Calculated properties

compound & symmetry & functional & remark & result \\
\hline
rhombohedral Ag6IF12 & R-3, #148 & r2SCAN & - & net magnetization 0.05 μB per atom \\
MgRh6In5 & Cmmm & r2SCAN & - & interband contribution to ε2 at 3 eV 11; interband contribution to ε2 at 5 eV 9.3 \\
orthorhombic Mg6Sn5Bi & Immm, #71 & r2SCAN & metallic, and in good metals electrons carry most of the heat & B/G 6.02; compressional wave velocity 3.33 km/s; transverse acoustic velocity 1.23 km/s; average speed of sound 1.39 km/s; Debye temperature θD 144 K; glass limit of κ_lat 0.39 W m-1 K-1 \\
tetragonal Zn2SnS4 & P-42m, #111 & r²SCAN shifted to the HSE06 gap & - & computed energy difference ΔE (absorption onset minus band gap) 0.12 eV; direct-transition absorption onset at α = 10 × 10⁴ cm⁻¹ 3.50 eV; direct-transition absorption coefficient α(589 nm) 0.00 per μm; theoretical maximum power conversion efficiency of a 0.5 μm thick solar cell from direct absorption 14.3 % \\